DFT results

Compound; System; Method; Remark; Formation energy at charge -1 [eV]
interstitial Cl in a-InGaZnO4 cooled at a rate of 270 K ps⁻¹; where at charge -1 it settles as chloride, Cl forming 2.58 Å and 2.71 Å bonds to In, Fermi level at the bottom of the conduction band, ½Cl2 as the reference state; HSE06 (relaxed in HSE06); "a learned potential made the glass; not checked against measurements; one site in one model"; -1.59